[RPBE ΔSCF on r²SCAN+rVV10 geometries] bare TiN(100), surface Ti atom (bonded to 5 N, and to 2 C of the adsorbate; 0.1 Å below the adsorbate-free surface's top heavy atom; one of 2 alike) beside intact adsorbed pyridine, coverage 0.86 per nm² (remark: its lab check passed, but had no case like this): Ti 2p3/2 binding energy shift relative to the substrate peak = 0.09 eV